| Crystal | Space group | Case | Functional | Remark | Result |
|---|---|---|---|---|---|
| IGZO | P2/m, #10 | Fe substituting for Ga, with its cations ordered, net spin 4 μB at charge +1 and 5 μB at charge 0 | DFT (r2SCAN) | such values missed their lab check | effective harmonic phonon energy of the q = +1 potential energy curve in the +1/0 configuration coordinate diagram 42 meV; ΔE<sub>rel</sub> at q = 0, initial geometry q = +1 0.99 eV; Huang-Rhys parameter for charge state 0, from the relaxed geometry of charge state +1 21; effective harmonic phonon energy of the q = 0 potential energy curve in the +1/0 configuration coordinate diagram 42 meV |
| monoclinic hafnia | - | Mn substituting for Hf, net spin 4 μB at charge +1 and 3 μB at charge 0 | DD-r²SCAN | the spin is unsure; such values missed their lab check | effective harmonic phonon energy of the q = +1 potential energy curve in the +1/0 configuration coordinate diagram 29 meV; ΔE<sub>rel</sub> at q = 0, initial geometry q = +1 1.28 eV; Huang-Rhys parameter for charge state 0, from the relaxed geometry of charge state +1 35; effective harmonic phonon energy of the q = 0 potential energy curve in the +1/0 configuration coordinate diagram 31 meV; free-to-bound emission linewidth at 0 K (electron capture in charge state +1) 0.55 eV |